DFT results

Experiment gives Ti (hcp, P63/mmc) a work function of 4.33 eV. With r²SCAN, we obtain for Ti(10-11) surface [P63/mmc] (relaxed 1×1 slab, 15.6 Å thick, cleaved across a 1.86 Å interlayer gap) (remark: in r2SCAN the structure is unstable, or nearly so, even before it's strained; r2SCAN probably overstates the clean faces' magnetism) a work function φ of 4.01 eV.

As measured, Ni (Fm-3m) has a work function of 5.01 eV (outgassed surface, photoelectric threshold). With LDA on rescaled PBEsol geometries, we obtain for Ni(221) surface [Fm-3m] (stepped surface with (111) terraces, unreconstructed) (remark: not checked against measurements) a work function φ of 5.17 eV.

Experimentally, TiN (Fm-3m) has a work function of 4.7 eV. Calculations on the (243) surface of TiN [Fm-3m] (unreconstructed, vicinal to Ti-ended (111), lowest-energy edge termination in PBEsol at midway chemical potentials, whose least coordinated atom is Ti with 3 neighbours, with 1 more N atom per period than the crystal and its terraces would have) with PBEsol (remark: not checked against measurements) yield a work function φ of 4.00 eV.

Calculations on the (7 7 -1)-oriented surface of Rh [Fm-3m] (stepped surface with (110) terraces, unreconstructed) with RPBE on rescaled PBEsol geometries (remark: not checked against measurements) yield a work function φ of 4.48 eV.

Experiment gives Co (fcc, Fm-3m) a work function of 5 eV. Calculations on Co(100) surface [Fm-3m] (non-reconstructed) with LDA on rescaled PBEsol geometries (remark: not checked against measurements) yield a work function φ of 5.10 eV.

In the lab, Pt (fcc (A1), Fm-3m) shows a work function of 5.3 eV (thermionic). Calculations on Pt(301) surface [Fm-3m] (stepped surface with (100) terraces, unreconstructed) with LDA on rescaled PBEsol geometries (remark: not checked against measurements) yield a work function φ of 5.84 eV.